DFT results

We ran GGA-PBE on ScHfIr4 (F-43m, #216) and found that its DOS near EF (about ±0.2 eV) is 0.689 states/eV per atom.

We ran GGA-PBE on K2CuNbO4 (P-6m2, #187) and found that its DOS near EF (about ±0.2 eV) is 0.185 states/eV per atom.

We ran GGA-PBEsol on CsCl-type MgSc and found that its DOS near EF (about ±0.2 eV) is 1.236 states/eV per atom, its ⟨vF⟩ is 3.171 10⁵ m/s, its modulus of rigidity (Hill average) is 30.54 GPa, its Hill-averaged Young's modulus is 76.69 GPa, its second-order elastic constant C11 is 67.99 GPa and its second-order elastic constant C12 is 44.48 GPa.

When Ni2Cu2In3Sn (Pmm2, #25) (constrained to the Au2Cu2In3Sn lattice) is calculated with r²SCAN, the DOS near EF (about ±0.2 eV) is 0.530 states/eV per atom.

When TaNbN (P4/nmm, #129) ((110) biaxial strain, ε = +1%) is calculated with GGA-PBE, the DOS near EF (about ±0.2 eV) is 0.573 states/eV per atom.

We ran GGA-PBEsol on Ni3Sb (Pm-3m, #221) and found that its DOS near EF (about ±0.2 eV) is 0.875 states/eV per atom, its ⟨vF⟩ is 2.666 10⁵ m/s, its modulus of rigidity (Hill average) is 70.45 GPa, its Hill-averaged Young's modulus is 188.3 GPa, its second-order elastic constant C11 is 274.0 GPa and its second-order elastic constant C12 is 150.2 GPa.

We ran GGA-PBEsol on YRh2 (Fd-3m) (-2.25% biaxial strain in the (001) plane) (remark: doubtful: the k-mesh, or the interpolation on it, may be too coarse) and found that its DOS near EF (about ±0.2 eV) is 0.555 states/eV per atom.

We ran GGA-PBE on TiSnAs2Se2 (Imm2) and found that its DOS near EF (about ±0.2 eV) is 0.692 states/eV per atom.

We ran LDA on NbWAl6 (P4/mmm) and found that its DOS near EF (about ±0.2 eV) is 0.453 states/eV per atom.

When CeAuSn (P63mc) (+1% uniaxial strain along [0001]) is calculated with RPBE, the DOS near EF (about ±0.2 eV) is 2.423 states/eV per atom, the spin polarisation in the vicinity of the Fermi level is 95.61 % and the largest single-site spin moment (m_max) is 0.784 Bohr magnetons.

When a 2D form of NbO2 (isotropic in-plane strain of +0.5%) is calculated with GGA-PBE, the DOS near EF (about ±0.2 eV) is 0.766 states/eV per atom, the E(ε) − E(0) is 0.836 meV atom⁻¹ and the mean normal membrane stress (tension positive) is 1.370 N/m.

We ran LDA on Ag6InSn (P4/mmm) (+3% biaxial strain in the (001) plane, other dimensions held) and found that its DOS near EF (about ±0.2 eV) is 0.313 states/eV per atom and its ⟨σ∥⟩ (tension positive) is 6.038 GPa.